Calculated properties

[PET-OMat-S (machine-learned potential)] trigonal CsMnBiCl6 (space group P312, No. 149): formation energy = -1.49 eV/atom